| compound | symmetry | case | method | surface energy [J/m2] |
|---|---|---|---|---|
| FeCoNi | Imm2 | (010) surface, 8.7 Å film | PET-OMat-S (machine-learned potential) | 2.49 |
| 1T-palladium ditelluride | - | (11-20)-oriented surface, d_slab = 4.0 Å | PET-MAD-S 1.6 (machine-learned potential) | 0.46 |
| CuPt-ordered InGaSb2 | - | (11-20)-oriented surface, d_slab = 6.7 Å | SevenNet-l3i5 (machine-learned potential) | 0.31 |
| NbTaC2 | P4/mmm | (110)-oriented surface, d_slab = 6.7 Å | GGA-PBE | 1.58 |